We ran optB86b-vdW on r2SCAN geometries on dissolved Sc in NiAl (Pm-3m) (rich limits set by the pure elements or spontaneous vacancies, ignoring other compounds) (remark: the same calculation in r2SCAN missed its lab check; this route is in doubt) and found that its equilibrium activation energy for diffusion by the Ni vacancy mechanism, relative to its most stable site (Ni-rich limit) is 6.32 eV, its equilibrium Ea for Al-vacancy-assisted diffusion from the ground-state site, Ni-rich is 2.44 eV, its equilibrium Ea for Ni-vacancy-assisted diffusion from the ground-state site, Al-rich is 3.13 eV and its equilibrium activation energy for diffusion by the Al vacancy mechanism, relative to its most stable site (Al-rich limit) is 3.51 eV.
When Ag dissolved in NiSi2 (Fm-3m, #225) (rich limits from the elemental reference phases or the onset of spontaneous vacancy formation, neglecting secondary compound phases) is calculated with r2SCAN meta-GGA (remark: this method missed its lab check; this route is in doubt), the equilibrium activation energy for diffusion by the Ni vacancy mechanism, relative to its most stable site (Ni-rich limit) is 7.58 eV, the equilibrium Ea for Si-vacancy-assisted diffusion from the ground-state site, Ni-rich is 1.52 eV, the equilibrium Ea for Ni-vacancy-assisted diffusion from the ground-state site, Si-rich is 6.73 eV and the equilibrium activation energy for diffusion by the Si vacancy mechanism, relative to its most stable site (Si-rich limit) is 1.69 eV.